Compound, Symmetry, System, Functional, Remark, Result
"clean Si0.5Ge0.5(001)-2×1, strained to the lattice of Si (−2.0%)", -, "reaction Se (adatom) + Si (top layer) → Se (top layer) + Si (adatom) (an adatom's exchange into the top layer), 2.36 nm² cell", r²SCAN+rVV10, not checked against measurements; one random arrangement of the alloy, activation barrier 1.74 eV; reverse reaction barrier 1.33 eV
H2O on the (321) surface of molybdenum precovered with 3.0 (CH3)3CN species per nm², -, cell cross-section 1.67 nm^2, optB88-vdW//rev-vdW-DF2, the same calculation in rev-vdW-DF2 missed its lab check on clean surfaces; the layer rearranges into a lower form than its reference; the search may have missed a lower arrangement of the layer, adsorption energy E_ads (negative = bound) -0.79 eV
calcium segregated at the Mo(001)∥TiN(001) coincidence interface, -, "one solute per 0.79 nm² of interface, lattice-matched at 8:9 surface cells with a 45° twist, mismatch strain of -0.7% and -0.7% taken up by TiN", r2SCAN, "this method missed its lab check; an idealized interface, with no sites tried inside the TiN", "solute-induced change in the work of separation per solute atom in the Rice-Wang model, solute on the Mo side after fracture (negative = embrittling) -2.15 eV; change in the Griffith work of interfacial separation due to the solute (solute on the Mo fracture surface) -0.43 J m⁻²"
aqueous reaction in which a water molecule cleaves the B-O bond of B(OH)2-OSi(OH)3 (model cluster for borosilicate glass), -, "neat H₂O, associative path, 2 added explicit H₂O", ωB97M-V/SMD//B3LYP-D4, this method missed its lab check, "free energy of activation ΔG_act (25 °C, max. rise from reactants or any prior minimum) 72.2 kJ/mol; log10 of the Eyring rate constant per bond (s⁻¹) in pure water at 25 °C 0.1"
reaction SiCH3* → CH3* + Si* on Co/Si-terminated CoSi(100) precovered with 6.8 N per nm², -, cell cross-section 1.17 nm^2, rev-vdW-DF2, the layer has a lower arrangement that the search missed; the surface itself rearranges; counts from the reactant's rearranged layer; may include a further rebuilding of the surface, r(C···Si) of the scissile bond in the transition structure 2.23 Å; magnitude of the imaginary frequency at the transition state in the rigid-slab approximation 279 cm⁻¹; Bader charge on the adsorbate in the transition state (net) 0.07 e; ZPE difference between transition state and initial state -0.05 eV
3C-SiC (F-43m) at a substitutional Zn doping level of 7.6×10²⁰/cm³ (1.56% of C sites), -, "neutral dopants in a periodic supercell, undoped r2SCAN lattice parameters, without SOC", TASK on r²SCAN geometries, not checked against measurements, "theoretical first moment of the majority-spin Zn p-derived in-gap band, measured from the VBM 1.35 eV; theoretical lowest energy of the majority-spin Zn p-like state in the forbidden gap, measured from the valence-band maximum 1.01 eV; theoretical upper edge of the majority-spin zinc p level in the band gap above the valence-band maximum 1.63 eV; degree of filling of the majority-spin zinc p level in the forbidden gap 100 %; Zn projection of the majority-spin Zn p-like in-gap band 29 %"
a Se vacancy with added N near the interface of amorphous Al2O3 on monolayer WSe2, -, 1.6 Å into the monolayer WSe2 from interface 1, r²SCAN+rVV10, one site in one model; includes a wider rearrangement of the stack; the same calculation in HSE06 missed its lab check, ε(0/-1) − E_VBM (monolayer WSe2) 0.30 eV
"Al(CH3)3 adsorbed on the PF3-precovered (3.0 nm⁻²), Al/Rh-terminated RhAl(110) surface", -, cell cross-section 1.01 nm^2, optB88-vdW//rev-vdW-DF2, the same calculation in rev-vdW-DF2 missed its lab check on clean surfaces; a bond is so stretched that an adsorbate may be little more than its pieces; an adsorbed state may be short-lived, "adsorption energy E_ads (negative = bound) -1.26 eV; change in adsorbate binding energy from the clean surface (positive = weakened, negative = strengthened) 0.17 eV"
WSi2 (tungsten disilicide), I4/mmm, "point defect S_i, ground-state configuration, S adjacent to 6 Si and 2 W, for H2S reacting to give dissolved S and free H2", RPBE on rescaled r²SCAN geometries, not checked against measurements, solution energy without ZPE correction 6.94 eV; ZPE-corrected solution energy (ZPE from r2SCAN) 6.90 eV
diamond cubic Si, Fd-3m, "Pt on Si's site next to interstitial O, in its lowest form at each charge", HSE06, -, "Fermi level above E_V at which the stable charge state changes between +1 and 0, for a hydrostatic volume change of -1.5% 0.080 eV; Fermi level above E_V at which the stable charge state changes between +1 and 0, for a hydrostatic volume change of +1.5% 0.103 eV; thermodynamic transition level (+1/0) relative to the valence band maximum, uniaxial stress along [110] giving +1% strain, energetically preferred orientation 0.017 eV"
VN (vanadium nitride), P-6m2, point defect Au_V, RPBE on r²SCAN geometries, not checked against measurements, dissolution energy of Au with elemental bulk Au and V as reference states 7.20 eV
c-CCCH2CH2CCHCH2CH/Ir(100), -, -, rev-vdW-DF2, -, "d_min(C–Ir), adsorbate C to surface Ir 2.09 Å; max. C-C bond length (adsorbate) 1.59 Å"
amorphous In-Ga-Zn oxide (In:Ga:Zn = 3:2:1), -, "O atom (bonded to 1 In, 1 Ga and 1 Zn; 1.48 Å from the defect) at interstitial H (charge -1; as a hydroxyl; nearest metals Ga at 2.3 Å, Zn at 2.6 Å, In at 2.7 Å, Ga at 2.7 Å and Ga at 3.0 Å)", r2SCAN, "not checked against measurements; a learned potential made the glass; it may ionize in a larger cell; metals trap two of the electrons, and in HSE06 such forms are almost never as stable as charge +1; without the cell's charged background, about 0.2 eV higher per unit of positive charge; with the core hole its sign may differ", initial-state O 1s core-level binding energy shift relative to the O average in the defect-free film 0.16 eV; initial-state oxygen 1s core-electron binding energy minus that of the same atom without the defect 0.40 eV
Ca-doped antipolar orthorhombic Pbca Hf0.5Zr0.5O2 with 6.25% Ca on the cation sites and 3.12% charge-compensating O vacancies on the O sites, -, "polar-phase (111) in-plane lattice, ε_∥ = +2%, this phase in its lowest-energy epitaxial orientation, single quasirandom Hf15Zr15Ca2O62 supercell", HSE06 on r²SCAN+rVV10 geometries, not checked against measurements, relative energy with respect to the ferroelectric Pca2_1 film -4.1 meV per formula unit
3C-SiC, F-43m, "B on Si's site next to P on Si's site, 3C polytype, charge 0, Cs symmetry, local vibrational mode: the 2nd highest of 4, mostly of atoms other than the defect's P and B, in a phonon gap", RPBE at r²SCAN's lattice, "its lab check passed, but had no case like this", ω_harm 715 cm⁻¹
SiO2-covered 4H-SiC(11-20), -, O atom (bonded to 2 Si at 1.61 Å with an angle of 164°; 2.0 Å from the defect's centre; 4.1 Å into the amorphous SiO2 from the interface) at an O vacancy (charge 0; 4.4 Å into the amorphous SiO2 from the interface) in a stack, HSE06 ΔSCF, atoms' shifts narrowly missed their lab check; one small model of the interface, "ΔBE (O 1s, same atom, with defect minus without) -0.03 eV"